Simulation summary

TiNbZn2 [P4/mmm], neutral vacant Zn site (Va_Zn), 32-atom cell by r²SCAN → density of states within about 0.4 eV of the Fermi energy 0.710 states/eV per atom
BaZnAlSi2 [I-4m2], Co on the Si site (Co_Si), 10% Co by OFR2 → density of states within about 0.4 eV of the Fermi energy 0.329 states/eV per atom
MgV4AlC2 [P-6m2] by r²SCAN → density of states within about 0.4 eV of the Fermi energy 0.620 states/eV per atom
TiPdGe [P31m], Si on the Pd site (Si_Pd), 1 in 9 by HSE → density of states within about 0.4 eV of the Fermi energy 0.437 states/eV per atom